With transition-state theory on HSE06-D3(BJ)//r2SCAN+rVV10, we obtain for the reaction Si-H* + MoF6 → Si-F* + MoHF5 on H-passivated 4H-SiC(0001) with one H atom per top-layer Si (0.98 nm² supercell, gas pressure 10 Pa) (remark: r2SCAN+rVV10 missed its lab check on sticking probabilities; an electron probably moves on adsorption; on the hexagonally stacked one of this polytype's two terraces) a Arrhenius activation energy of the reaction from the adsorbed state (250 °C) of 1.32 eV and a log10 of the rate constant of the reaction from the adsorbed state in s⁻¹ (250 °C) of -1.6.
With transition-state theory on optB88-vdW//r2SCAN+rVV10, we obtain for the reaction MoO2Cl2 → MoO2Cl* + Cl* at a full inhibitor layer of benzaldehyde (bound by benzaldehyde → benzaldehyde*; 2.2 per nm²), less one molecule per cell, on bare TiN(100) (1.78 nm² cell, gas at 10 Pa) (remark: not checked against measurements; with estimated vibrations) a Arrhenius activation energy of the reaction from the adsorbed state (400 °C) of 1.05 eV, a log10 of the rate constant of the reaction from the adsorbed state in s⁻¹ (400 °C) of 5.4, a log10 of the reverse rate constant in s⁻¹ (400 °C) of 11.0 and a log10 of the forward rate per site in s⁻¹, ignoring the reverse reaction (400 °C) of 4.1.
With transition-state theory on HSE06-D3(BJ)//r2SCAN+rVV10, we obtain for the reaction [C4H9S]* + Hf(NMe2)4 → NMe2* + [C4H9S]Hf(NMe2)3 (Hf(NMe2)4 = tetrakis(dimethylamido)hafnium) at a full inhibitor layer of butanethiol (bound by BuSH + OH* → C4H9S* + H2O; 5.5 per nm²) on hydroxylated wurtzite ZnO(0001), with 5.6 bridging OH per nm² (1.44 nm² cell, gas at 10 Pa) (remark: not checked against measurements; from a constrained structure, not a true saddle; the polar slab has an unscreened field; with estimated vibrations) a Arrhenius activation energy of the reaction from the adsorbed state (250 °C) of 6.82 eV, a log10 of the rate constant of the reaction from the adsorbed state in s⁻¹ (250 °C) of -58.0 and a log10 of the reaction probability per collision (250 °C) of -72.9.
With transition-state theory on optB88-vdW//r2SCAN+rVV10, we obtain for the reaction Ta(NtBu)(NMe2)3 → C10H26N4Ta* + H* (by C-H scission; Ta(NtBu)(NMe2)3 = (tert-butylimido)tris(dimethylamido)tantalum) on bare copper(111) (1.48 nm² supercell, gas pressure 10 Pa) (remark: r2SCAN+rVV10 missed its lab check on sticking probabilities) a Arrhenius activation energy of the reaction from the adsorbed state (250 °C) of 0.86 eV, a log10 of the rate constant of the reaction from the adsorbed state in s⁻¹ (250 °C) of 5.8, a log10 of the reverse rate constant in s⁻¹ (250 °C) of 9.9 and a log10 of the reaction probability per collision (250 °C) of -2.2.
Calculations on the reaction MoH2(C5H5)* + H2 → MoH3* + CpH on amorphous Al2O3 with 7.2 OH per nm², carrying the product of O-H* + MoCp2H2 → O-MoH2(C5H5)* + CpH (1.11 nm² supercell, gas pressure 10 Pa) with transition-state theory on r2SCAN+rVV10 (remark: not checked against measurements; a lower path may exist; a spin crossing wasn't calculated; one patch of a glass that a learned potential made; the slab has a lower form) yield a Arrhenius activation energy of the reaction from the adsorbed state (250 °C) of 1.32 eV, a log10 of the prefactor of the reaction from the adsorbed state in s⁻¹ (250 °C) of 9.9, a log10 of the rate constant of the reaction from the adsorbed state in s⁻¹ (250 °C) of -2.9, a log10 of the reverse rate constant in s⁻¹ (250 °C) of 6.3 and a log10 of the forward rate per site in s⁻¹, ignoring the reverse reaction (250 °C) of -10.3.
With transition-state theory on HSE06-D3(BJ)//r2SCAN+rVV10, we obtain for the reaction Ru(CO)3(tmm·H)* + H2 → RuH(CO)3* + tmm·H2 on amorphous MoO3 with 4.1 OH per nm² (a model of molybdenum's native oxide), carrying the product of O-H* + Ru(tmm)(CO)3 → O-Ru(CO)3(tmm·H)* (1.46 nm² cell, gas at 10 Pa) (remark: not checked against measurements; one patch of a glass that a learned potential made) a Arrhenius activation energy of the reaction from the adsorbed state (250 °C) of 1.29 eV, a log10 of the rate constant of the reaction from the adsorbed state in s⁻¹ (250 °C) of -2.1, a log10 of the reverse rate constant in s⁻¹ (250 °C) of -2.0, a Arrhenius activation energy of desorption of the gaseous product (250 °C) of 0.84 eV, a log10 of the rate constant of desorption of the gaseous product in s⁻¹ (250 °C) of 9.1 and a log10 of the reaction probability per collision (250 °C) of -13.3.
With transition-state theory on rev-vdW-DF2//r2SCAN+rVV10, we obtain for the reaction C4H7O2* + H2 → nPrCOOH + H* at a full inhibitor layer of butanoic acid (bound by nPrCOOH → C4H7O2* + ½ H2; 6.3 per nm²) on bare Ru(0001) (1.57 nm² cell, gas at 10 Pa) (remark: r2SCAN+rVV10 missed its lab check on layers' densities and losses) a Arrhenius activation energy of the reaction from the adsorbed state (250 °C) of 0.83 eV, a log10 of the rate constant of the reaction from the adsorbed state in s⁻¹ (250 °C) of 4.8, a log10 of the reverse rate constant in s⁻¹ (250 °C) of 11.4, a Arrhenius activation energy of desorption of the gaseous product (250 °C) of 0.94 eV, a log10 of the rate constant of desorption of the gaseous product in s⁻¹ (250 °C) of 11.3 and a log10 of the reaction probability per collision (250 °C) of -8.4.
With transition-state theory on rev-vdW-DF2//r2SCAN+rVV10, we obtain for the reaction [C3H7O]* + HfCl4 → Cl* + [C3H7O]HfCl3 at a full inhibitor layer of isopropanol (bound by iPrOH + OH* → C3H7O* + H2O; 5.0 per nm²) on a-HfO2 slab with 6.7 surface OH per nm² (1.19 nm² supercell, gas pressure 10 Pa) (remark: not checked against measurements; from a constrained structure, not a true saddle; one patch of a glass that a learned potential made; other bonds change too; the top may be a constrained point on the way into the layer; with estimated vibrations) a Arrhenius activation energy of the reaction from the adsorbed state (250 °C) of 1.07 eV, a log10 of the rate constant of the reaction from the adsorbed state in s⁻¹ (250 °C) of 1.2, a log10 of the reverse rate constant in s⁻¹ (250 °C) of 0.7 and a log10 of the reaction probability per collision (250 °C) of -12.4.
With transition-state theory on r2SCAN+rVV10, we obtain for the reaction Ru(cymene)(chd) → C16H21Ru* + H* (by C-H scission; Ru(cymene)(chd) = (1,3-cyclohexadiene)(p-cymene)ruthenium) on bare molybdenum(110) (1.12 nm² supercell, gas pressure 10 Pa) (remark: this method missed its lab check on sticking probabilities; crowded by its periodic images; the adsorbed molecule has a nearly broken bond) a Arrhenius activation energy of the reaction from the adsorbed state (250 °C) of 1.65 eV, a log10 of the prefactor of the reaction from the adsorbed state in s⁻¹ (250 °C) of 12.8 and a log10 of the rate constant of the reaction from the adsorbed state in s⁻¹ (250 °C) of -3.1.
Calculations on the reaction MoOCl3* + H2 → MoHOCl2* + HCl on disordered RuO2 layer on Ru(0001), with 3.8 OH per nm² (a model of ruthenium's native oxide), carrying the product of O-H* + MoOCl4 → O-MoOCl3* + HCl (1.57 nm² supercell, gas pressure 10 Pa) with transition-state theory on optB88-vdW//r2SCAN+rVV10 (remark: not checked against measurements; its electronic state is in doubt; one patch of a glass that a learned potential made) yield a Arrhenius activation energy of the reaction from the adsorbed state (250 °C) of 1.03 eV, a log10 of the rate constant of the reaction from the adsorbed state in s⁻¹ (250 °C) of 1.0, a log10 of the reverse rate constant in s⁻¹ (250 °C) of 9.8, a Arrhenius activation energy of desorption of the gaseous product (250 °C) of 0.18 eV, a log10 of the rate constant of desorption of the gaseous product in s⁻¹ (250 °C) of 11.8 and a log10 of the reaction probability per collision (250 °C) of -12.6.
With transition-state theory on r2SCAN+rVV10, we obtain for the reaction Ru(dmpd)* + H2 → RuH* + Hdmpd on AlN(0001), with NH2 on three in four of the top Al atoms and NH3 on the rest, carrying the product of N-H* + Ru(dmpd)2 → N-Ru(dmpd)* + Hdmpd (1.00 nm² cell, gas at 10 Pa) (remark: not checked against measurements; the polar slab has an unscreened field; the precursor's own reaction is doubtful; the reference surface relaxed to a lower form; the saddle may be that of another motion) a Arrhenius activation energy of the reaction from the adsorbed state (250 °C) of 1.41 eV, a log10 of the prefactor of the reaction from the adsorbed state in s⁻¹ (250 °C) of 12.5, a log10 of the rate constant of the reaction from the adsorbed state in s⁻¹ (250 °C) of -1.0, a log10 of the reverse rate constant in s⁻¹ (250 °C) of 7.0 and a log10 of the forward rate per site in s⁻¹, ignoring the reverse reaction (250 °C) of -7.8.
Calculations on the reaction Mo(cht)(CO)3 → C10H7MoO3* + H* (by C-H scission, on the surface's metal atoms; Mo(cht)(CO)3 = tricarbonyl(cycloheptatriene)molybdenum) on bare cubic TaN(100), distorted (1.54 nm² supercell, gas pressure 10 Pa) with transition-state theory on rev-vdW-DF2//r2SCAN+rVV10 (remark: this method missed its lab check on sticking probabilities; a structure isn't fully relaxed; its electronic state is in doubt; the adsorbed molecule has a nearly broken bond; the ideal slab's distortion is peculiar to this cell) yield a Arrhenius activation energy of the reaction from the adsorbed state (250 °C) of 0.86 eV and a log10 of the rate constant of the reaction from the adsorbed state in s⁻¹ (250 °C) of 5.1.